{"compound": "a-SiO2 with an OH site density of 4.1 sites/nm²", "system": "reaction O-H* + Ru(EtCp)2 → O-Ru(EtCp)* + EtCpH (Ru(EtCp)2 = bis(ethylcyclopentadienyl)ruthenium) at a full inhibitor layer of acetylacetone (enol) (bound by Hacac → C5H7O2* + H*; 0.7 per nm²), 1.45 nm² surface unit cell, gas-phase pressure of 10 Pa", "method": "transition-state theory on r2SCAN+rVV10", "remark": "not checked against measurements; one patch of a glass that a learned potential made; the slab has a lower form; with estimated vibrations", "log10 of the rate constant of desorption of the gaseous product in s⁻¹ (250 °C)": 0.6, "log10 of the reaction probability per collision (250 °C)": -18.2}